r²SCAN+rVV10 predicts that Ba₂OI₂ [Ibam] (remark: without LO-TO splitting) has a top optical phonon of 390 cm-1.
DFT-r2SCAN gives InZr₂P₃O₁₂ [R3̄c] (remark: without LO-TO splitting) a top optical phonon of 1213 cm-1.
r²SCAN+rVV10 predicts that C4H6MnN6O3 [P21/c] (remark: without LO-TO splitting) has a top optical phonon of 3696 cm-1.
r²SCAN+rVV10 predicts that Ca₂SrAs₂ [P3̄m1] (remark: without LO-TO splitting) has a top optical phonon of 222 cm-1.